{"formula": "Mg2BeCd3S6", "sg": "P3m1", "xc": "DFT (PBEsol)", "calculated smallest direct gap [eV]": 1.518}
{"formula": "InAl2As3", "sg": "Imm2", "case": "-1% uniaxial strain along [001]", "xc": "DFT (PBEsol)", "calculated smallest direct gap [eV]": 1.069}